Calculations on BaAuGe (11-20) [P-6m2, hexagonal] (film thickness 11.1 Å) with DFT-LDA yield a density of electronic states g(E) within roughly 0.2 eV on either side of the Fermi level of 0.796 states/eV per atom.
Calculations on the (110) surface of Ca2RuRhO6 [C2/m] (11.9 Å film) with DFT (PBEsol) yield an avg. NN distance rNN of 1.998 Å, a distance between the top and bottom atomic planes of the slab of 11.01 Å and a minimum interatomic distance of 1.814 Å.
Calculations on Pb substituting for In in Y4Zn3In [R-3m] (1 in 4) with BEEF-vdW (remark: doubtful: it includes the strain energy of another functional's geometry) yield an energy of substitution of 0.05 eV.
Calculations on In₅NP₃As (11-20) [R3m, rhombohedral] (film thickness 4.1 Å) with PET-OMat-S (machine-learned potential) yield a specific surface energy of 0.36 J m-2.
Calculations on Y3ScO6 [R-3] with hybrid DFT (HSE06) yield a calculated maximum gap around the Fermi energy of 6.217 eV and a calculated ε(lowest unoccupied) − ε(highest occupied) of 6.217 eV.
Calculations on AcRhH6 [R-3m] with DD-r2SCANH yield a calculated maximum gap around the Fermi energy of 3.699 eV and a calculated ε(lowest unoccupied) − ε(highest occupied) of 3.699 eV.
With PET-MAD-S 1.6 (machine-learned potential), we obtain for BaSrBiAt (11-20) [R3m, rhombohedral] (film thickness 7.5 Å) a specific surface energy of 0.52 J m-2.
Calculations on a neutral vacant Hf site (VHf) (site 2 of 4) in Hf₄TaC₃N₂ [Cm, monoclinic] (supercell size: 30 atoms, reference: pure elements) with hybrid DFT (HSE06) (remark: doubtful: it includes the strain energy of another functional's geometry) yield an E_f of 5.56 eV.
Calculations on a substitutional Zn impurity at the Ga site (ZnGa) (site 3 of 4) in In₃Ga₄P₅As₂ [R3m, rhombohedral] (1 out of 12) with hybrid DFT (HSE06) yield a calculated maximum gap around the Fermi energy of 1.137 eV and a calculated ε(lowest unoccupied) − ε(highest occupied) of 0.000 eV.
With DFT-LDA, we obtain for Au substituting for Cu in CaY2Cu [P4/mmm] (1 in 8) (remark: doubtful: it includes the strain energy of another functional's geometry) an energy of substitution of -1.38 eV.
With DFT (PBEsol), we obtain for the (010) surface of ZrGeO4 [P21/c] (4.7 Å film) an E_vac − E_CBM of 4.65 eV.
Calculations on a neutral vacant O site (VO) (next to 1 As and 2 Co) in CoAsO₄ [Pnc2, orthorhombic] (48-atom host supercell) with DFT (r2SCAN) yield an average nearest-neighbor outward relaxation at the defect site of -0.004 Å and a maximum host-atom displacement Δr_max of 0.115 Å.